{"formula": "Sc2ZrC2Bi2", "sg": "R3m", "xc": "r2SCAN+D4", "net magnetic moment μ [μB per atom]": 0.00}
{"formula": "delafossite AgInO2", "sg": "No. 166", "case": "(01-12)-oriented surface", "xc": "r²SCAN", "E_surf [J m-2]": 0.78}
{"formula": "Ca4Ag4Bi4Ge4(OH)3Se14Cl", "sg": "No. 2", "xc": "r2SCAN+rVV10", "enthalpy of formation [eV per atom]": -0.92}
{"formula": "Rb2Sn2O3", "sg": "R-3m", "xc": "HSE06", "net magnetic moment μ [μB per atom]": 0.00}